Calculated properties

Crystal & Symmetry & System & Functional & Remark & Result \\
\hline
hydroxylated β-Ga$_2$O$_3$(010) surface with 5.8 terminal and 5.8 bridging OH groups per nm² & - & F atom (in C2F3O2; bonded to C; one of 3 alike) of the adsorbed product of the step OH* + CF3COOH → O2CCF3* + H2O, areal coverage of 0.73 per square nanometer & r²SCAN+rVV10 & the product may have lower forms & d(F–C) 1.34 Å; perpendicular height above the outermost heavy atom of the adsorbate-free substrate 2.4 Å \\
amorphous In-Ga mixed oxide with a molar In-to-Ga ratio of 1:1 & - & O atom (bonded to 2 In and 2 Ga; 3.05 Å from the defect) at interstitial H (charge -1; as H on metal; nearest metals Ga at 1.8 Å, In at 2.1 Å, In at 2.3 Å, In at 3.0 Å and Ga at 3.3 Å) & r²SCAN & not checked against measurements; a learned potential made the glass; usually not the lowest form at this charge; without the cell's charged background, about 0.2 eV higher per unit of positive charge; with the core hole its sign may differ & O 1s binding energy shift in the initial-state approximation, relative to the O mean in the pristine film 0.47 eV; defect-induced initial-state shift in the O 1s binding energy of the same atom -0.11 eV \\
a bilayer of WSSe (Se-W-S from the bottom) on WSSe (S-W-Se from the bottom) in AbA BcB stacking & - & under a vertical pressure of 8 GPa, sites lettered from the bottom, anions in capitals & rev-vdW-DF2 & not checked against measurements & valence band edge referenced to the upper vacuum level -5.618 eV; E$_{CBM}$ w.r.t. the vacuum above the top surface -4.500 eV \\
ZnInGaO4 & R3m & As on O's site, ordered model, (1 Ga + 3 Zn)-coordinated O site, neutral, 1 unpaired electron & HSE06 (partly with r²SCAN force constants) + T-matrix & not checked against measurements; leaves out scattering by the defect's spin or reorientation; the real, disordered material conducts heat much less well & minimum resonant phonon-scattering frequency, sharp or broad, from the phase shifts δ(ω) 1.8 THz \\
amorphous Ga-Zn oxide (Ga:Zn = 1:2) & - & 24 Ga atoms, defect-free, quenched sample 6 & HSE06 on r²SCAN geometries & such values missed their lab check; a learned potential made the glass & average magnitude of the ⁷¹Ga quadrupole coupling constant C_Q over all Ga atoms 16.3 MHz; magnitude of the ⁷¹Ga quadrupole coupling constant C_Q averaged over the 20 atoms with 4 O nearest neighbors 16.0 MHz; magnitude of the ⁷¹Ga quadrupole coupling constant C_Q averaged over the 4 atoms with 5 O nearest neighbors 18.0 MHz \\
4H-SiC & P6$_3$mc & substitutional Mn impurity at the Si site, 4H, Si(k) site, charge state -1, 4 unpaired electrons & GGA-PBEsol & its small supercell probably lowers the symmetry; rough, as its electronic state depends on the k-points; rough, as an atom is too loosely held to be harmonic; sensitive to a small gap between the defect's levels & on-site force constant of Mn along the softest direction 10.2 eV/Å²; on-site IFC of Mn (intermediate axis) 18.9 eV/Å²; on-site force constant of Mn along the stiffest direction 19.6 eV/Å² \\
non-crystalline In–Ga–Zn oxide with [In]:[Ga]:[Zn] = 1:4:1 & - & O atom (bonded to 3 Ga; 2.89 Å from the defect) at an O vacancy holding two H (charge +2; as one H on metal and a hydroxyl; the missing O was bonded to 2 Ga and 1 Zn; nearest metals Ga at 1.8 Å, Ga at 1.9 Å, Zn at 2.6 Å, Ga at 2.9 Å and Ga at 3.7 Å) & r²SCAN & not checked against measurements; a learned potential made the glass; without the cell's charged background, about 0.2 eV higher per unit of positive charge; with the core hole its sign may differ & O 1s binding energy shift in the initial-state approximation, relative to the O mean in the pristine film 0.52 eV; defect-induced initial-state shift in the O 1s binding energy of the same atom 0.03 eV \\
one Cl atom on free-standing graphene with a single C vacancy whose 3 rim atoms are replaced by N & - & - & transition-state theory on HSE06-D3(BJ) on r²SCAN+rVV10 geometries & not checked against measurements; bonds of the sheet break open; the atom probably desorbs more easily than it passes; rough, by a factor of ten or more; no tunnelling & lg(k$_{cross}$/s⁻¹) for the barrier through the sheet (from the landing site, 25 °C) -86.2; lg(k$_{cross}$/s⁻¹) for the barrier through the sheet (from the landing site, 400 °C) -31.5 \\
Cu & Fm-3m & substitutional-interstitial Mn-O pair (Mn on the Cu site), supercell of 108 sites, pair distance 4.07 Å, 1 shared host neighbour, O with 6 neighbouring Cu & PBEsol on rescaled r²SCAN geometries & not checked against measurements & binding energy (positive for attraction) 0.027 eV \\
Cu$_2$O & Pn-3m & H interstitial, charge +1, Cs symmetry, local vibrational mode: the 2nd highest of 6 found about its light atoms, a bend or wag of H across its bond to O & r²SCAN & the structure may be metastable in r2SCAN & mode kinetic energy fraction on the defect H 0.93; normalized kinetic energy distribution (KED) weight in the mode for a neighboring O atom 0.98 Å away from the defect's H 0.06; angle of the mode eigenvector to a ⟨110⟩ axis at the defect's hydrogen atom 26 ° \\
bilayer of GaSe-type GaInS2 (S-Ga-In-S from the bottom) in AbbA CaaC stacking & - & stacking written from the bottom layer up, anion sites capitalized & rev-vdW-DF2 & not checked against measurements & total energy relative to the AbbA BccB-stacked bilayer 3.99 meV per unit cell; interlayer distance between facing atomic planes 3.038 Å; electrostatic potential jump from the vacuum below to the vacuum above -634.4 mV; in-plane rigid-layer mode frequency 14.9 cm^-1; rigid-layer breathing mode frequency 28.1 cm^-1 \\
conversion of adsorbed Al(CH$_3$)$_3$ and adsorbed Ti(CH$_3$)Cl$_3$ into adsorbed Al(CH$_3$)$_3$Cl and adsorbed Ti(CH$_3$)Cl$_2$ on Al-terminated Al$_3$Ti(110) & - & - & optB88-vdW//rev-vdW-DF2 & the same calculation in rev-vdW-DF2 missed its lab check; the program warned about an electronic state; only an estimate, as no saddle converged; further bonds break past the saddle & E$_{TS}$ − E$_{IS}$, with the reactants adsorbed separately as the initial state 1.33 eV \\
H-decorated O vacancy near the interface of amorphous Al$_2$O$_3$ on amorphous SiO$_2$ & - & 0.5 Å from interface 1 on the amorphous SiO$_2$ side & r²SCAN & one site in one model; includes a wider rearrangement of the stack; not checked against measurements & E$_b$(H) at E$_F$ = E$_C$ of a-Al$_2$O$_3$ (vs. free H atom, E$_b$ > 0 means bound) 2.95 eV \\
2H-MoTe$_2$ & - & substitutional Ca impurity at the Mo site, atoms exchanged with reservoirs of the pure elements & HSE & a hybrid suits this metal reservoir poorly; not checked against measurements & defect formation enthalpy with the Fermi energy at midgap 0.80 eV; preferred defect charge q with the electron chemical potential at mid-gap -1 e; formation energy at the VBM for charge state 0 1.30 eV; formation energy at the VBM for charge state -1 1.40 eV; formation energy at the VBM for charge state -2 2.22 eV \\
α-cristobalite SiO$_2$(101) surface with 4.9 single silanol groups/nm² & - & reaction O-SiI3* + H2O → O-SiI2(OH)* + HI (co-reactant's ligand exchange; following O-H* + SiI4 → O-SiI3* + HI; the grafted Si is bonded to one O of the surface), cell area 1.63 nm² & r²SCAN+rVV10 & charges from the smooth valence density & AIM charge of the reacting Si atom in the transition structure 2.49 e; AIM charge of the reacting I atom in the transition structure -0.59 e \\
hexagonal La$_2$O$_3$ & - & substitutional Zr impurity at the La site next to an O vacancy, charge +2, spin 1/2, on the O site with 4 La at a mean 2.39 Å, about C3v symmetry, nucleus: La with 6 O at 2.36 to 2.65 Å, with the most spin, mean of 3 alike & DD-PBE0 on HSE06 geometries & - & Voronoi atomic spin population ρ 0.198 electrons \\
Si0.5Ge0.5(100)-(2×1), with one H on each dimer atom, then modified (added HF: 4.9 per nm²) & - & recoil ejection of GeH2SiF3 from the surface, kick along the outward normal to the group GeH2SiF3 as a whole, which has 1 Ge-Si bond to the surface and whose Ge lies 1.66 Å below the highest atom, 1.22 nm² cell at 0 K & r²SCAN & not checked against measurements & frozen-geometry removal energy E$_{rem}$ of neutral GeH$_2$SiF$_3$ 2.81 eV \\
one F atom on free-standing graphene with a four-atom hole (one C and its three neighbours) whose 6 rim atoms each carry one H & - & - & HSE06-D3(BJ) on r²SCAN+rVV10 geometries & barely checked against measurements & binding energy at the most stable site (relative to the free atom, positive if bound) 3.02 eV; ΔE relative to ½ F$_2$, deepest site -2.26 eV; relative stability vs an adatom on the pristine sheet at the deepest site (negative = more stable) -1.78 eV \\
layered hexagonal (held flat) AlN with Be on 12.5% of the cation sites and Hf on 12.5% of the cation sites & - & stress-free, one quasi-random Al36Be6Hf6N48 cell & r²SCAN & not checked against measurements & cell parameter a 3.309 Å; cell parameter c 4.281 Å \\
breaking of the Ge-O bond in a cluster model of GeO, Ge(OH)-OGeOH, on reaction with OH⁻ in the aqueous phase & - & microsolvated by 3 extra waters, 1 mol/L etchant, associative route & r²SCAN-D4/SMD//B3LYP-D4 & this method missed its lab check; the change with temperature is unreliable & log10 k (Eyring, per bond, k in s⁻¹, 80 °C, 1 M etchant) 2.5 \\
TiN & Fm-3m & Cd migration by the vacancy mechanism, on N's site, paired with a vacancy of N, rich limits set by the pure elements or spontaneous vacancies, ignoring other compounds & RPBE on r²SCAN geometries & the same calculation in r2SCAN missed its lab check; diffusion in real samples may be far faster & Ti-rich activation energy for diffusion via equilibrium vacancies 2.89 eV; N-rich activation energy for diffusion via equilibrium vacancies 4.66 eV \\
HfO$_2$(001) (monoclinic, fluorinated, bridging F: 7.6 nm⁻²) & - & N atom (bonded to 2 C and Si) of intact adsorbed SiMe2(NMe2)2, areal coverage of 0.95 per square nanometer & r²SCAN ΔSCF on r²SCAN+rVV10 geometries & not checked against measurements; one of several forms of this termination; the surface is metastable, as it has a lower form & ΔE$_b$(N 1s) vs. N bound to 2 C and one Si in gaseous (CH3)2Si[N(CH3)2]2 0.46 eV; N 1s core-electron binding-energy shift excluding final-state effects, relative to N coordinated by 2 C and Si in gas-phase SiMe₂(NMe₂)₂ 1.46 eV; final-state effect on the nitrogen 1s binding energy shift measured from N with 2 C and one Si as bonded neighbours in Me2Si(NMe2)2 vapour -1.00 eV \\
the reaction SiH4* → SiH3* + H* on Si-terminated PtSi(011) (axes b < a < c) precovered with 5.7 F per nm² & - & 1.58 nm² cell & harmonic transition-state theory on rev-vdW-DF2 & this method missed its lab check on clean surfaces' barriers; the layer has a lower arrangement that the search missed; the surface itself rearranges; counts from the reactant's rearranged layer; any barrier to entering the layer is left out & log10 of the reactive sticking coefficient at 300 °C, neglecting site blocking by the layer -5.3 \\
gaseous InHMe & - & name: hydrido(methyl)indium & binary-encounter-Bethe (BEB) theory on G0W0 levels//ωB97X-D3(BJ) & not checked against measurements & σ$_{ion}$ (total, electron impact, 50 eV) 8.36 Å²; σ$_{ion}$ (total, electron impact, 70 eV) 8.63 Å²; σ$_{ion}$ (total, electron impact, 100 eV) 8.29 Å²; σ$_{ion}$ (total, electron impact, 200 eV) 6.61 Å²; σ$_{ion}$ (total, electron impact, 500 eV) 3.98 Å²; σ$_{ion}$ (total, electron impact, 1000 eV) 2.46 Å² \\